1. isolated slab with 6 metal-atom layers built from bulk P21/c Hf$_{0.5}$Zr$_{0.5}$O$_{2}$ in the (001) orientation, Hf and Zr in alternate planes, with 2 × (O replaced by NH) on each face per 27 Å² cell: r²SCAN+rVV10 (remark: not checked against measurements; sensitive to the arrangement of H) average bond length of NH$_{2}$ bonded to 2 cations on the surface with the higher vacuum level 2.40 angstrom, avg. Bader charge of 2-fold cation-coordinated NH$_{2}$ on the slab face with higher E$_{vac}$ -0.69 e, average M–O_2c bond length at the higher-vacuum-level surface 2.01 angstrom, average net Bader charge of O with 2 cation neighbors at the face with the higher E$_{vac}$ -1.27 e, average M–O_3c bond length at the higher-vacuum-level surface 2.07 angstrom, average net Bader charge of O with 3 cation neighbors at the face with the higher E$_{vac}$ -1.29 e
2. isolated slab with 8 metal-atom layers built from bulk P21/c ZrO$_{2}$ in the (-101) orientation, with 3 NH3 taken up on each face per 35 Å² cell: r²SCAN+rVV10 (remark: not checked against measurements; some molecules are loosely bound and turn easily; sensitive to the arrangement of H) mean bond length of NH$_{2}$ with 2 nearest-neighbour cations at the face of lower vacuum energy 2.33 angstrom, average net Bader charge of NH$_{2}$ with 2 cation neighbors at the lower-vacuum-level surface -0.64 e, average bond length d of NH$_{3}$ with 1 cation neighbor on the lower-vacuum-level side 2.46 angstrom, average Bader charge of NH$_{3}$ bonded to 1 cation on the surface with the lower vacuum level 0.04 e, average metal–oxygen bond distance for O bonded to 3 cations on the side with the lower vacuum level 2.11 angstrom, average QTAIM atomic charge of O coordinated to 3 cations at the surface with the lower vacuum level -1.32 e